r²SCAN+rVV10 gives CH3F-adsorbed hydroxylated α-Al2O3 (0001) surface, 15.3 bridging OH groups/nm² (adsorbed without dissociation, 0.73/nm²) (remark: not checked against measurements) an adsorption energy E_ads (negative = exothermic) of -0.34 eV. RPBE-D3//r²SCAN+rVV10 gives NH3 adsorbed on GaN(0001), with OH on three in four of the top Ga atoms and H2O on the rest (coverage 0.95 per nm², intact) (remark: not checked against measurements; the slab has an unscreened polarization field; the surface is metastable, as it has a lower form; at best metastable, as a reacted form is lower in r2SCAN+rVV10) an adsorption energy E_ads (negative = exothermic) of -0.56 eV.